| Formula | Symmetry | Case | Theory | Calculated smallest direct gap [eV] | Energy relative to the unstrained cell [meV/atom] | Mean in-plane stress, positive in tension [GPa] |
|---|---|---|---|---|---|---|
| monoclinic Al3Ga2Sb2As3 | Cm, No. 8 | +1% biaxial strain in the (001) plane | DFT-HSE06 | 1.680 | 1.946 | 1.222 |